With r²SCAN, we obtain for rubidium gadolinium telluride (RbGdTe$_{2}$) (space group R-3m) a formation energy from the elements of -1.64 eV atom⁻¹.